First-principles data

| compound | symmetry | system | theory | remark | result |
|---|---|---|---|---|---|
| Rh5Ni | P4/mmm | - | DFT-PBEsol | - | DOS within ~0.4 eV of EF 1.494 states/eV per atom; ω_max(Γ) of the simulation cell 257.7 cm^-1 |
| CsZnAs | P63/mmc | - | DFT-PBEsol | - | harmonic average of the effective mass of holes over crystal directions 0.076 m_e; G_VRH 22.38 GPa; Young's modulus (Voigt–Reuss–Hill average) 54.91 GPa; elastic modulus C11 86.16 GPa; elastic modulus C12 26.50 GPa |
| Y6N3S2O | C2/m | on the lattice of Sc6N3S2O | SevenNet-l3i5 (machine-learned potential) | without LO-TO splitting | highest Γ-point phonon frequency 600 cm^-1 |
| SrScSb | I4/mmm | - | SG4 | without LO-TO splitting | highest Γ-point phonon frequency 220 cm^-1 |
| Mg7In | Fm-3m | - | DFT-PBEsol | - | formation energy from the elements -0.04 eV/atom |
| WN | Pm-3m | - | optPBE-vdW | - | DOS within ~0.2 eV of EF 0.290 states/eV per atom |
| DyIrSi3 | I4mm | +2% uniaxial strain along [100] | PET-OMat-S (machine-learned potential) | - | ΔE vs. the undeformed cell 2.139 meV/atom; σ (uniaxial, tension positive) 2.090 GPa |
| Zn2Al2Se5 | P-3m1 | - | rVV10 | - | computed E_gap 0.36 eV |